DFT results

## MgYScHfO6 (R3)
GGA-PBEsol results
static dielectric constant ε_0: 17

## HfZrO4 (P-4m2), m/n superlattice, m = 1, n = 1
LDA results
static dielectric constant ε_0: 42
measured: Hf0.5Zr0.5O2 (alloy): static permittivity 61 (10 nm film, 1 kHz, zero bias, oxygen-deficient (0.1 s ozone dose), mixed orthorhombic/tetragonal, small-signal capacitance)